Calculated properties

r²SCAN run on Heusler LiNi2Ge in Fm-3m, Mn substituting for Ni, 1 in 16 finished: average DOS within approximately ±0.4 eV of the Fermi level = 0.518 states/eV per atom, spin polarization near the Fermi level = -8.38 %, net magnetic moment of the simulation cell (spin only) = 6.008 Bohr magnetons, maximum local spin moment = 3.705 Bohr magnetons
HSE06 run on TiHf2N2 in #12, sulfur-for-nitrogen substitution (S_N) (next to 5 Hf and 1 Ti), 1/12 substitution finished: average DOS within approximately ±0.4 eV of the Fermi level = 0.298 states/eV per atom
HSE06 run on potassium hexachloroniobate(IV) in #128, neutral chlorine vacancy defect (Vac_Cl) (1-fold site), calculated in a cell of 36 atoms finished: average DOS within approximately ±0.4 eV of the Fermi level = 0.344 states/eV per atom
r²SCAN run on Co7Rh in #225, platinum-for-rhodium substitution (Pt_Rh), 1/4 substitution finished: average DOS within approximately ±0.4 eV of the Fermi level = 0.797 states/eV per atom, spin polarization near the Fermi level = -66.46 %, net magnetic moment of the simulation cell (spin only) = 56.4 Bohr magnetons, maximum local spin moment = 2.006 Bohr magnetons
OFR2 run on RhIr3Si4 in #6, indium-for-silicon substitution (In_Si) (site 3 of 4), 1/16 substitution finished: average DOS within approximately ±0.4 eV of the Fermi level = 0.380 states/eV per atom
r²SCAN+rVV10+SOC run on 1T-palladium ditelluride, platinum-for-palladium substitution (Pt_Pd), 1/9 substitution finished: average DOS within approximately ±0.4 eV of the Fermi level = 0.446 states/eV per atom
r²SCAN+SOC run on Ga6Cu4Y in #187, silicon-for-gallium substitution (Si_Ga) (12-fold site), with 16.7% silicon finished: average DOS within approximately ±0.4 eV of the Fermi level = 0.280 states/eV per atom
rev-vdW-DF2 run on AlInSrGe2 in #156 finished: average DOS within approximately ±0.4 eV of the Fermi level = 0.143 states/eV per atom
HSE06 run on Ni31Si12 in #150 finished: average DOS within approximately ±0.4 eV of the Fermi level = 0.394 states/eV per atom
r²SCAN run on In8IrLa2 in #65, hafnium-for-lanthanum substitution (Hf_La), 1/6 substitution finished: average DOS within approximately ±0.4 eV of the Fermi level = 0.373 states/eV per atom
HSE06 run on MnHf2B2 in #127, molybdenum-for-manganese substitution (Mo_Mn), 1/6 substitution finished: average DOS within approximately ±0.4 eV of the Fermi level = 0.270 states/eV per atom
vdW-DF3-opt1 run on Al6CuNi2Pt3 in #65, neutral aluminum vacancy defect (Vac_Al) (next to 6 Al, 4 Ni and 4 Pt), calculated in a cell of 24 atoms finished: average DOS within approximately ±0.4 eV of the Fermi level = 0.377 states/eV per atom
r²SCAN run on AlV6Ge in #200 finished: average DOS within approximately ±0.4 eV of the Fermi level = 1.195 states/eV per atom, spin polarization near the Fermi level = -16.55 %, maximum local spin moment = 0.308 Bohr magnetons
r²SCAN run on InPdCa in #157, neutral palladium vacancy defect (Vac_Pd) (next to 3 Ca and 6 In), calculated in a cell of 27 atoms finished: average DOS within approximately ±0.4 eV of the Fermi level = 0.465 states/eV per atom
PBEsol run on Sn3CuAu4 in #187, nickel-for-copper substitution (Ni_Cu), 1/4 substitution finished: average DOS within approximately ±0.4 eV of the Fermi level = 0.459 states/eV per atom
r²SCAN run on Ga3ZnLa in #107 finished: average DOS within approximately ±0.4 eV of the Fermi level = 0.243 states/eV per atom
r²SCAN+D3(BJ) run on Sn3TaS8 in #164, neutral antisite tantalum on the tin sublattice (Ta_Sn) (site 1 of 2), calculated in a cell of 36 atoms finished: average DOS within approximately ±0.4 eV of the Fermi level = 0.213 states/eV per atom
PBEsol run on Zr2CuS4 in I41/amd, Cd substituting for Cu, 1 in 4 finished: average DOS within approximately ±0.4 eV of the Fermi level = 0.404 states/eV per atom
HSE06 run on Cr3Si-type Nb3Si, calcium-for-niobium substitution (Ca_Nb), 1/24 substitution finished: average DOS within approximately ±0.4 eV of the Fermi level = 0.697 states/eV per atom
r²SCAN+rVV10 run on Mo2NbTi in #123 finished: average DOS within approximately ±0.4 eV of the Fermi level = 1.135 states/eV per atom
BEEF-vdW run on BaLaPt8B2 in P6/mmm, neutral B vacancy, 36-atom cell finished: average DOS within approximately ±0.4 eV of the Fermi level = 0.519 states/eV per atom
LDA run on FeY6Sb2 in #189 finished: average DOS within approximately ±0.4 eV of the Fermi level = 1.105 states/eV per atom, maximum local spin moment = 0.006 Bohr magnetons
r²SCAN run on C15 Bi2Rb, neutral rubidium vacancy defect (Vac_Rb), calculated in a cell of 24 atoms (remark: doubtful: the k-mesh, or the interpolation on it, may be too coarse) finished: average DOS within approximately ±0.4 eV of the Fermi level = 0.276 states/eV per atom
GAM run on MoAl4 in Cm, Fe substituting for Al (site 2 of 7), 1 in 24 finished: average DOS within approximately ±0.4 eV of the Fermi level = 0.403 states/eV per atom, spin polarization near the Fermi level = 4.54 %, net magnetic moment of the simulation cell (spin only) = 3.567 Bohr magnetons, maximum local spin moment = 3.040 Bohr magnetons